First-principles data

## MgIn<sub>2</sub>Cl<sub>4</sub> (C2/m, monoclinic)
r2SCAN results
mean clamped-ion dielectric constant: 3.942
static refractive index n(0) averaged over directions: 1.985

## Zn<sub>2</sub>AlBiO<sub>6</sub> (R3, rhombohedral)
r2SCAN results
remark: doubtful
mean clamped-ion dielectric constant: 5.066
static refractive index n(0) averaged over directions: 2.251